DFT results

compound; symmetry; method; result
W2RhIr2B5; Imm2; r2SCAN; "Fermi-level density of states g(EF) in the presence of SOC 0.30 per eV per atom; binding energy per atom relative to free atoms (SOC included) 6.78 eV atom⁻¹"
BaSrPtGe; R3m; r2SCAN+rVV10; Fermi-level density of states g(EF) in the presence of SOC 0.46 per eV per atom
HfMn2SiC; Cmcm; r2SCAN; "Fermi-level density of states g(EF) in the presence of SOC 0.50 per eV per atom; binding energy per atom relative to free atoms (SOC included) 5.39 eV atom⁻¹"
HfTiMoAu; P4mm; r2SCAN; Fermi-level density of states g(EF) in the presence of SOC 0.77 per eV per atom
La2CuAu3Zn4; P-4m2; r2SCAN; Fermi-level density of states g(EF) in the presence of SOC 0.70 per eV per atom
Pd2Au8Sn; C2/m; r2SCAN; Fermi-level density of states g(EF) in the presence of SOC 0.36 per eV per atom
V4WS8; P63/mmc; r2SCAN; "Fermi-level density of states g(EF) in the presence of SOC 0.10 per eV per atom; binding energy per atom relative to free atoms (SOC included) 4.80 eV atom⁻¹"
TiPd6Au; P4/mmm; r2SCAN; Fermi-level density of states g(EF) in the presence of SOC 0.65 per eV per atom
Sc4PdPt2Zn; R-3m; r2SCAN; Fermi-level density of states g(EF) in the presence of SOC 0.58 per eV per atom
MgPd3Au3; P63/m; r2SCAN; Fermi-level density of states g(EF) in the presence of SOC 0.32 per eV per atom
Tl2CeU2S6; C2/m; r2SCAN+rVV10; Fermi-level density of states g(EF) in the presence of SOC 0.36 per eV per atom
Ba2Pt2Au; Immm; r2SCAN; Fermi-level density of states g(EF) in the presence of SOC 0.38 per eV per atom
Au2In2Bi; Cmc21; r2SCAN; Fermi-level density of states g(EF) in the presence of SOC 0.38 per eV per atom
AuIn; Cmcm; r2SCAN; Fermi-level density of states g(EF) in the presence of SOC 0.29 per eV per atom
HfRhCuSn; F-43m; r2SCAN; Fermi-level density of states g(EF) in the presence of SOC 0.24 per eV per atom
MgNi6Sn6; P6/mmm; r2SCAN; Fermi-level density of states g(EF) in the presence of SOC 0.50 per eV per atom
Ti6ZnBi2; P-62m; r2SCAN; Fermi-level density of states g(EF) in the presence of SOC 0.62 per eV per atom
La2Rh4AgSn3; P-4m2; r2SCAN; Fermi-level density of states g(EF) in the presence of SOC 0.51 per eV per atom
Sc2HfZrAs4; P2/m; r2SCAN; Fermi-level density of states g(EF) in the presence of SOC 0.42 per eV per atom
TiNiIrZn; I-4m2; r2SCAN; "Fermi-level density of states g(EF) in the presence of SOC 0.35 per eV per atom; binding energy per atom relative to free atoms (SOC included) 4.88 eV atom⁻¹"
HfZrMoNi; F-43m; r2SCAN; Fermi-level density of states g(EF) in the presence of SOC 0.50 per eV per atom
CaZrBi; I4/mmm; r2SCAN+rVV10; Fermi-level density of states g(EF) in the presence of SOC 0.76 per eV per atom
ZrIrPtCu; Pmmm; r2SCAN; "Fermi-level density of states g(EF) in the presence of SOC 0.21 per eV per atom; binding energy per atom relative to free atoms (SOC included) 5.99 eV atom⁻¹"
LaYSb; I4/mmm; r2SCAN+rVV10; Fermi-level density of states g(EF) in the presence of SOC 0.71 per eV per atom